We ran DFT-r2SCAN on Mg₅Au₄Sn (space group P4/mmm) and found that its electrons per atom (filled shells, Au 5d) is 9.8, its band centre from the Fermi level (filled shells, Au 5d) is -5.10 eV, its electrons per atom (filled shells, Sn 5s) is 1.8, its band centre from the Fermi level (filled shells, Sn 5s) is -7.24 eV, its electrons per atom (filled shells, Sn 5p) is 3.3 and its band centre from the Fermi level (filled shells, Sn 5p) is -3.10 eV.
When YAu2Si (space group Cmcm) is calculated with DFT-r2SCAN, the calculated band gap with spin-orbit coupling is 0.00 eV.
We ran DFT-r2SCAN on W₂CoRh (space group P4/mmm) and found that its colour CIELAB (L*) is 82, its colour CIELAB (a*) is -1, its colour CIELAB (b*) is 3 and its colour CIELAB (C*) is 3.
When Pd₆Cu₃In (space group P2₁/m) is calculated with DFT-r2SCAN, the formation energy is -0.2 eV/atom.
We ran r2SCAN+rVV10 on YGaBr (space group P3̄m1) and found that its plasma frequency is 1.12 eV, its rms Fermi velocity is 2.54 ×10⁵ m/s, its resistivity times mean free path is 105 ×10⁻¹⁶ Ω m², its lowest plasma frequency is 0.57 eV, its highest plasma frequency is 1.32 eV and its resistivity times mean free path along best axis is 78.5 ×10⁻¹⁶ Ω m².
When Zr₂CuAuGa₂ (space group P3m1) is calculated with DFT-r2SCAN, the interband ε2 (0.5 eV) is 2.1, the interband ε2 (0.75 eV) is 32, the interband ε2 (1 eV) is 31, the interband ε2 (1.25 eV) is 19, the interband ε2 (1.5 eV) is 24 and the interband ε2 (2 eV) is 24.
We ran DFT-r2SCAN on La₂W₂C₃ (space group C2/m) and found that its states at the Fermi level per eV per atom of its element (La 5d) is 0.31, its states at the Fermi level per eV per atom of its element (La 4f) is 0.076, its states at the Fermi level per eV per atom of its element (W 5d) is 0.50 and its states at the Fermi level per eV per atom of its element (C 2p) is 0.11.
We ran r2SCAN+rVV10 on RbTaCl₆ (space group R3̄m) and found that its calculated band gap is 2.7 eV.
When Y₃AgAl₃Ge₂ (space group P6̄2m) is calculated with DFT-r2SCAN, the states at the Fermi level per eV per atom of its element (Y 4d) is 0.60, the states at the Fermi level per eV per atom of its element (Ag 4d) is 0.11, the states at the Fermi level per eV per atom of its element (Al 3p) is 0.22, the states at the Fermi level per eV per atom of its element (Ge 4s) is 0.027 and the states at the Fermi level per eV per atom of its element (Ge 4p) is 0.24.
When V3CrGa2N2 (space group P3m1) is calculated with DFT-r2SCAN, the shear modulus is 114 GPa, the Young's modulus is 277 GPa, the Poisson ratio is 0.21, the density is 6.62 g/cm³, the hydrostatic bulk modulus is 161 GPa and the universal anisotropy index is 0.11.
We ran DFT-r2SCAN on K2TlPdF6 (space group C2/m) and found that its electron mass (along c) is 1.1 m_e and its electron mass (along b) is 2.7 m_e.
We ran r2SCAN+U on LiMnF₅ (space group Pmmn) and found that its volume is 12 Å³/atom.